tetragonal AgPd2Zn (P4/mmm) (started as P4/mmm) was studied in LDA, where its lowest optical phonon at the zone centre (negative if imaginary) equals 118.8 cm⁻¹.

Within AM05, monoclinic Pb3SnS4 (C2/m) (C2/m order with 46% unlike pairs) (remark: doubtful: it includes the strain energy of another functional's geometry) is found to have a formation energy of -0.53 eV/atom.

Sc4CoPt3 (Pmm2) was studied in MACE-MPA-0 (machine-learned potential) (remark: doubtful: it relaxed to a cell whose proportions differ from the given one's by over 8%), where its bulk modulus equals 96 GPa.

Within HSE, Mg5Se4Te (I4/mmm) is found to have a calculated smallest direct gap of 2.343 eV and a median energy of the optical transitions of 6.150 eV.

rhombohedral In2SnI6 (R3) was studied in r²SCAN, where its calculated band gap equals 1.96 eV.

tetragonal Y2RuZnC (P4/mmm) was studied in AM05, where its calculated band gap equals 0.00 eV.

Within MS0, HfSn2S4Se2 (C2/m) (remark: doubtful: it includes the strain energy of another functional's geometry) is found to have a formation energy of -0.72 eV/atom.

orthorhombic Sr2Sc2O5 (Pbam) (at 6 GPa) was studied in r²SCAN, where its lattice constant a equals 5.642 Å, its lattice constant b equals 10.68 Å, its lattice constant c equals 4.086 Å, its density equals 4.657 g/cm³, its mean distance to the nearest neighbour equals 2.107 Å and its mean distance from the Sr site to its 8 nearest neighbours equals 2.677 Å.

Within optB88-vdW, monoclinic GaBr2I (C2/m) (remark: doubtful) is found to have a hole mass (harmonic mean over directions) of 7.135 m_e.

Within MGGAC, hexagonal HoFe3B2 (P6/mmm) is found to have a spin polarisation near the Fermi level of -74.70 % and a largest spin moment on one atom of 3.487 μB.

Zn4Cu3 (I4/mmm) (-3% uniaxial strain along [110]) was studied in HSE, where its density of states within about 0.2 eV of the Fermi level equals 0.195 states/eV per atom.

Within r²SCAN, rhombohedral Mg6S5Se (R3m) is found to have a calculated smallest direct gap of 3.497 eV.

orthorhombic MnRu5 (Amm2) was studied in PET-OMat-S (machine-learned potential), where its bulk modulus equals 262 GPa.

Within HSE06+D3, triclinic C2H7ClN4O4S (P-1) is found to have a calculated smallest direct gap of 4.574 eV.

Y3GeC (Pm-3m) (on the lattice of Y3SnC) was studied in r²SCAN, where its calculated band gap equals 0.00 eV.

Within r²SCAN, monoclinic Os2Al3Ga (C2) is found to have a hole mass (harmonic mean over directions) of 0.186 m_e, a shear modulus (Hill average) of 123.9 GPa, a Young's modulus (Hill average) of 310.2 GPa, a Poisson's ratio (Hill average) of 0.252 and a longitudinal speed of sound in a polycrystal of 5.939 km/s.

Within WC, cubic TaCo2 (Fd-3m) (spins ferromagnetic) is found to have a density of states within about 0.2 eV of the Fermi level of 1.355 states/eV per atom, a spin polarisation near the Fermi level of -19.57 % and a largest spin moment on one atom of 0.347 μB.

tetragonal Ni9ZnP2 (P4/mmm) was studied in r²SCAN, where its calculated band gap equals 0.00 eV.

Within PET-OMAD-S (machine-learned potential), rhombohedral Cd2Zn2SSe3 (R3m) is found to have a formation energy of -0.61 eV/atom.

Within GGA-PBEsol, SnHfO4 (Cc) is found to have a mean electron effective mass of 0.99 m_e.

Within r²SCAN, rhombohedral Sc2AlCo3 (R-3m) is found to have a density of states within about 0.2 eV of the Fermi level of 1.092 states/eV per atom, a shear modulus (Hill average) of 55.39 GPa, a Young's modulus (Hill average) of 147.8 GPa, an elastic constant C11 of 247.5 GPa, an elastic constant C12 of 85.78 GPa and an elastic constant C13 of 111.2 GPa.

Within PET-OMat-S (machine-learned potential), monoclinic Pt3Ni5Ge3Si5 (Cm) (at 3 GPa) is found to have a volume of 13.7 Å³/atom.

Within r²SCAN, monoclinic Sr2PbB3P3O15 (C2) (+3% uniaxial strain along [100], other dimensions held) is found to have a mean distance to the nearest neighbour of 1.623 Å, a shortest distance from B to its first shell of neighbours of 1.433 Å and a longest distance from B to its first shell of neighbours of 1.527 Å.

monoclinic Ti6C5N (C2/m) was studied in SevenNet-0 (machine-learned potential), where its bulk modulus equals 274 GPa.